Simulation summary

We ran r2SCAN+SOC on bismuth(III) telluride (R3m, no. 160) (remark: The undoped crystal's own electrons and holes change the coefficient by 10 μV/K or more up to 10¹⁸ per cm³ at 300 K, up to 10²⁰ at 600 K and up to 10²⁰ at 900 K, and the second set's often at heavier doping and lower temperature too. Those values, of which some even have their sign reversed, hang on the gap, and on giving electrons and holes the same relaxation time. r2SCAN usually makes a gap too narrow. HSE06 gives these bands a gap of 0.25 eV) and found that its σa/τ (undoped, 300 K) is 0.072 ×10¹⁸ per Ω m s, its σa/τ (undoped, 600 K) is 1.5 ×10¹⁸ per Ω m s, its σa/τ (undoped, 900 K) is 4.8 ×10¹⁸ per Ω m s, its ratio of c-axis electrical conductivity to relaxation time at 300 K without doping is 0.013 ×10¹⁸ per Ω m s, its ratio of c-axis electrical conductivity to relaxation time at 600 K without doping is 0.29 ×10¹⁸ per Ω m s and its ratio of c-axis electrical conductivity to relaxation time at 900 K without doping is 1.2 ×10¹⁸ per Ω m s.

When copper selenophosphate (Pmn2₁, no. 31) is calculated with r2SCAN+SOC (remark: The undoped crystal's own electrons and holes change the coefficient by 10 μV/K or more up to 10¹⁹ per cm³ at 600 K and up to 10²⁰ at 900 K, and the second set's often at heavier doping and lower temperature too. Those values, of which some even have their sign reversed, hang on the gap, and on giving electrons and holes the same relaxation time. r2SCAN usually makes a gap too narrow. HSE06 gives these bands a gap of 1.02 eV), the σa/τ (undoped, 300 K) is 0.0030 ×10¹⁸ per Ω m s, the σa/τ (undoped, 600 K) is 0.20 ×10¹⁸ per Ω m s, the σa/τ (undoped, 900 K) is 1.2 ×10¹⁸ per Ω m s, the undoped electrical conductivity over relaxation time along the b axis at 300 K is 0.0021 ×10¹⁸ per Ω m s, the undoped electrical conductivity over relaxation time along the b axis at 600 K is 0.11 ×10¹⁸ per Ω m s and the undoped electrical conductivity over relaxation time along the b axis at 900 K is 0.55 ×10¹⁸ per Ω m s.

When CuGa2AsSe2 (I-4m2) is calculated with r2SCAN+SOC (remark: The undoped crystal's own electrons and holes change the coefficient by 10 μV/K or more up to 10¹⁸ per cm³ at 300 K, up to 10¹⁹ at 600 K and up to 10²⁰ at 900 K, and the second set's often at heavier doping and lower temperature too. Those values, of which some even have their sign reversed, hang on the gap, and on giving electrons and holes the same relaxation time. r2SCAN usually makes a gap too narrow. HSE06 gives these bands a gap of 0.82 eV), the σa/τ (undoped, 300 K) is 0.054 ×10¹⁸ per Ω m s, the σa/τ (undoped, 600 K) is 0.61 ×10¹⁸ per Ω m s, the σa/τ (undoped, 900 K) is 1.7 ×10¹⁸ per Ω m s, the ratio of c-axis electrical conductivity to relaxation time at 300 K without doping is 0.039 ×10¹⁸ per Ω m s, the ratio of c-axis electrical conductivity to relaxation time at 600 K without doping is 0.48 ×10¹⁸ per Ω m s and the ratio of c-axis electrical conductivity to relaxation time at 900 K without doping is 1.4 ×10¹⁸ per Ω m s.

When stannite Cu₂CdGeTe₄ is calculated with r2SCAN+SOC (remark: The undoped crystal's own electrons and holes change the coefficient by 10 μV/K or more up to 10¹⁹ per cm³ at 300 K, up to 10²⁰ at 600 K and up to 10²⁰ at 900 K, and the second set's often at heavier doping and lower temperature too. Those values, of which some even have their sign reversed, hang on the gap, and on giving electrons and holes the same relaxation time. r2SCAN usually makes a gap too narrow. HSE06 gives these bands a gap of 0.48 eV), the 300 K conductivity-to-relaxation-time ratio (undoped) is 0.90 ×10¹⁸ per Ω m s, the 600 K conductivity-to-relaxation-time ratio (undoped) is 2.8 ×10¹⁸ per Ω m s and the 900 K conductivity-to-relaxation-time ratio (undoped) is 5.3 ×10¹⁸ per Ω m s.